Formula; Space group; Case; Functional; Remark; Result; expt.
monoclinic Al2S3 (aluminum sulfide); C2/m; -; rVV10; -; calculated minimum direct energy gap 2.090 eV; Al2S3 (α, P61): band gap 4.1 eV (300 K)
NiAg3; I4/mmm; -; GGA-PBEsol; -; calculated E_gap 0.00 eV; -
rhombohedral ScSb3S6; R-3; -; GGA-PBEsol; -; "hole effective mass (harmonic mean over directions) 0.691 m_e; ω_max(Γ) of the simulation cell 360.9 cm-1"; -
rhombohedral Pd2AuLa; R3m; -; r²SCAN; -; formation enthalpy -0.69 eV atom⁻¹; -
tetragonal Zn8Ni; I4/mmm; lattice fixed to that of NiAg8; GGA-PBEsol; -; D(E) averaged from about 0.2 eV below to about 0.2 eV above EF 0.424 states/eV per atom; -
trigonal Zn2TaTi3; P-3m1; -; r²SCAN; -; "D(E) averaged from about 0.2 eV below to about 0.2 eV above EF 1.191 states/eV per atom; direction-averaged ωp 2.989 eV; intraband plasma frequency ωp (E ∥ ab) 2.815 eV; ħω_p,c 3.310 eV; direction-averaged ρλ 12.41 10⁻¹⁶ Ω m²; basal-plane ρλ 13.86 10⁻¹⁶ Ω m²"; -
triclinic SnKS3; P-1; -; HSE; -; calculated minimum direct energy gap 2.688 eV; -
tetragonal GaInBa6O10; I-42m; -; HSE; doubtful: the cell and its end members may not have kept one structure; energy relative to the composition-weighted average of Ba3GaO5 and Ba3InO5 in their I4/mcm forms 7.294 meV/atom; -